1. SrCu2O3 (Cmmm), (100) face, 9.8 Å thick film: DFT-r2SCAN mean nearest-neighbour distance 1.992 Å, film thickness t from the outermost nuclear positions 7.941 Å, closest atom–atom distance 1.854 Å
2. ordered W0.5Mo0.5Te2 (Pmma), 2D sheet, 3-layer slab: rev-vdW-DF2 mean nearest-neighbour distance 2.732 Å, thickness t measured between outermost atomic centres 17.72 Å, mean spacing of neighbouring layers 7.042 Å
3. ordered Mg0.25Zn0.75O (Cm), (010) face, 8.1 Å thick film: DFT-PBEsol mean nearest-neighbour distance 1.921 Å, film thickness t from the outermost nuclear positions 6.543 Å, closest atom–atom distance 1.860 Å
4. Al2NP (P3m1), (11-20) surface, 3.5 Å film: DFT-PBE mean nearest-neighbour distance 1.919 Å, film thickness t from the outermost nuclear positions 2.778 Å, closest atom–atom distance 1.787 Å
5. ordered W0.6Mo0.4 (Fmmm), (010) face, 6.7 Å thick film: DFT-PBE mean nearest-neighbour distance 2.685 Å, film thickness t from the outermost nuclear positions 4.355 Å, closest atom–atom distance 2.674 Å
6. Li5TlIn (R3m), (11-20) face, 11.4 Å thick film: DFT (LDA) mean nearest-neighbour distance 2.686 Å, film thickness t from the outermost nuclear positions 9.379 Å, closest atom–atom distance 2.614 Å
7. ZrGeSb (P4/nmm), (100) face, 3.8 Å thick film: DFT-PBEsol mean nearest-neighbour distance 2.733 Å, film thickness t from the outermost nuclear positions 2.072 Å, closest atom–atom distance 2.616 Å
8. HfGeO4 (I41/a), (001) surface, 7.8 Å film: DFT-PBEsol mean nearest-neighbour distance 1.832 Å, film thickness t from the outermost nuclear positions 6.997 Å, closest atom–atom distance 1.781 Å
9. Pt2GeSi (P21/m), (010) surface, 7.3 Å film: DFT-PBEsol mean nearest-neighbour distance 2.394 Å, film thickness t from the outermost nuclear positions 5.874 Å, closest atom–atom distance 2.347 Å
10. LaSO (Cmce), (110) face, 8.0 Å thick film: DFT-r2SCAN mean nearest-neighbour distance 2.197 Å, film thickness t from the outermost nuclear positions 7.222 Å, closest atom–atom distance 2.088 Å
11. TaB (Fm-3m), (001) surface, 11.5 Å film: DFT-PBE mean nearest-neighbour distance 2.259 Å, film thickness t from the outermost nuclear positions 9.491 Å, closest atom–atom distance 2.208 Å
12. zircon-type LuVO4 (I41/amd), (110) face, 4.9 Å thick film: DFT-PBEsol mean nearest-neighbour distance 1.786 Å, film thickness t from the outermost nuclear positions 4.457 Å, closest atom–atom distance 1.690 Å